Simulation summary

monoclinic MnTeSe₄ (C2/m) / r2SCAN+rVV10 / rms vibrational amplitude of manganese along a single axis at T = 0 K 0.045 Å / rms vibrational amplitude of tellurium along a single axis at T = 0 K 0.040 Å / rms vibrational amplitude of selenium along a single axis at T = 0 K 0.046 Å
orthorhombic MgTeO₃ (Pnma), holes / HSE06+SOC / S (900 K, doping 1e+18 cm⁻³) 800 uV/K / S (900 K, doping 1e+19 cm⁻³) 602 uV/K / S (900 K, doping 1e+20 cm⁻³) 403 uV/K / S (900 K, doping 1e+21 cm⁻³) 206 uV/K
tetragonal Nb₅Ge₃ / r2SCAN meta-GGA / rms vibrational amplitude of niobium along a single axis at T = 0 K 0.033 Å / rms vibrational amplitude of germanium along a single axis at T = 0 K 0.035 Å
monoclinic YOF (P2₁/c), at 600 K / r2SCAN meta-GGA / median MFP of heat-carrying phonons 5.8 nm / median heat-carrier speed 3.1 km s⁻¹ / median lifetime of heat-carrying phonons 1.9 ps
Al3AsTe3 (Cm) / r2SCAN+SOC (remark: The undoped crystal's own electrons and holes change the coefficient by 10 μV/K or more up to 10¹⁹ per cm³ at 900 K, and the second set's often at heavier doping and lower temperature too. Those values hang on the gap, and on giving electrons and holes the same relaxation time. r2SCAN usually makes a gap too narrow. HSE06 gives these bands a gap of 1.13 eV) / thermopower S (undoped, best-conducting direction, 600 K) 234 uV/K / thermopower S (undoped, best-conducting direction, 900 K) 126 uV/K / S (undoped, second-best conducting axis, 600 K) -697 uV/K / S (undoped, second-best conducting axis, 900 K) -536 uV/K / zero-doping Seebeck coefficient at 600 K in the third most conductive principal direction -741 uV/K / zero-doping Seebeck coefficient at 900 K in the third most conductive principal direction -546 uV/K
cubic IrRhTa₆ (Pm3̄) / PBEsol+SOC / Eliashberg coupling constant λ 0.28 / percentage of the electron-phonon coupling constant λ from the three lowest branches 11 % / SC transition temperature (Tc) 0.00 K / anisotropic superconducting transition temperature 0.00 K / Sommerfeld constant γ including the electron-phonon factor (1 + λ) 9.8 mJ/(K² mol of formula units) / spin-summed density of states at the Fermi energy 0.41 per eV per atom
avogadrite (KBF4) (Pnma) / r2SCAN meta-GGA / maximum phonon frequency 1180 1/cm / highest Γ-point LO phonon wavenumber 1180 1/cm / average phonon frequency ⟨ω⟩ 400 1/cm / Debye temperature from the mean lattice vibrational frequency 767 K / width of the largest phonon bandgap 245 1/cm / zero-point vibrational energy (ZPVE) 74.3 meV/atom
MgSnAsP (I212121), holes / r2SCAN+SOC / S (600 K, doping 1e+18 cm⁻³) 634 uV/K / S (600 K, doping 1e+19 cm⁻³) 438 uV/K / S (600 K, doping 1e+20 cm⁻³) 252 uV/K / S (600 K, doping 1e+21 cm⁻³) 109 uV/K